DFT results

Task: estimate the DFT-r2SCAN result for KLaO2 (R-3m, No. 166).
Answer: density 4.69 g/cm^3, ΔE vs. competing phases -112 meV per atom and E_coh 5.48 eV atom⁻¹
When it is measured, the density is 4.68 g/cm³ (α-NaFeO2 type, powder, directly measured, not X-ray density).

Task: estimate the r²SCAN+rVV10 result for La2C2Cl (C2/c, No. 15).
Answer: density 5.41 g/cm^3, ΔE vs. competing phases -52 meV per atom, E_coh 6.22 eV atom⁻¹ and DOS at E_F 0.26 per eV per atom

Q: What does r²SCAN+rVV10 give for Au3Sc2InO6 (P6_3/mcm, No. 193)?
A: The density is 8.82 g/cm^3, the ΔE vs. competing phases is 55 meV per atom and the E_coh is 5.32 eV atom⁻¹.

Q: What does DFT-r2SCAN give for BaInSn (P-6m2, No. 187)?
A: The density is 5.81 g/cm^3, the ΔE vs. competing phases is 11 meV per atom, the E_coh is 3.26 eV atom⁻¹ and the DOS at E_F is 0.38 per eV per atom.